Calculated properties

Task: estimate the Hartree-Fock result for SrCaB4C4 [I422] (remark: doubtful: it includes the strain energy of another functional's geometry).
Answer: mixing enthalpy with respect to I4/mcm CaB2C2 and I4/mcm SrB2C2 9.840 meV atom⁻¹